crystal, space group, expt., theory, result
orthorhombic Ge5Mg4Pt5Zn, Pnma, -, r²SCAN, density 9.92 g/cm³; energy above competing phases 26 meV/atom; cohesive energy 4.32 eV/atom; states at Fermi level 0.30 per eV per atom
trigonal GaI2Y2, P-3m1, -, optB86b-vdW, density 5.28 g/cm³; energy above competing phases 21 meV/atom; states at Fermi level 0.37 per eV per atom
orthorhombic Si6Ta2W, C222, -, rev-vdW-DF2, density 9.26 g/cm³; energy above competing phases 24 meV/atom; states at Fermi level 0.28 per eV per atom
LiAt, Fm-3m, -, r2SCAN+rVV10, density 6.14 g/cm³; energy above competing phases -801 meV/atom
orthorhombic HgS2Ta, Pbcm, -, r2SCAN+rVV10, density 8.62 g/cm³; energy above competing phases -16 meV/atom; cohesive energy 4.73 eV/atom; states at Fermi level 0.46 per eV per atom
orthorhombic BiO4Pa, Pnna, -, r²SCAN, density 8.31 g/cm³; energy above competing phases 57 meV/atom; cohesive energy 6.12 eV/atom
monoclinic Ca2I6Sr, C2/m, -, r2SCAN+rVV10, density 3.97 g/cm³; energy above competing phases 39 meV/atom; cohesive energy 3.52 eV/atom
ZrMoTe4, P2/m, -, r2SCAN+rVV10, density 6.74 g/cm³; energy above competing phases 113 meV/atom; cohesive energy 4.23 eV/atom; states at Fermi level 0.45 per eV per atom
tetragonal STl2, P42/mnm, "STl2 (hexagonal, R-3): density = 8 g/cm³", rev-vdW-DF2, density 5.29 g/cm³; states at Fermi level 0.123 per eV per atom
orthorhombic AgNaO2, Pnma, -, r2SCAN+rVV10, density 5.39 g/cm³; cohesive energy 3.30 eV/atom
monoclinic BCY, C2/m, -, r²SCAN, density 4.40 g/cm³; states at Fermi level 0.211 per eV per atom
rhombohedral InLiS2Zn, R3m, -, r²SCAN, density 4.14 g/cm³; energy above competing phases 58 meV/atom
YZn3, Pnma, -, r2SCAN+rVV10, density 6.65 g/cm³; energy above competing phases -5 meV/atom; cohesive energy 2.76 eV/atom; states at Fermi level 0.42 per eV per atom
monoclinic ClRhTe, C2/m, -, r2SCAN+rVV10, density 6.33 g/cm³; energy above competing phases -40 meV/atom; cohesive energy 3.92 eV/atom
hexagonal AsLuPd, P-62m, -, r²SCAN, density 10.73 g/cm³; energy above competing phases 27 meV/atom; cohesive energy 5.00 eV/atom; states at Fermi level 0.11 per eV per atom
hexagonal Ba2HN, P63/mmc, -, r2SCAN+rVV10, density 5.33 g/cm³; energy above competing phases 7 meV/atom; cohesive energy 3.62 eV/atom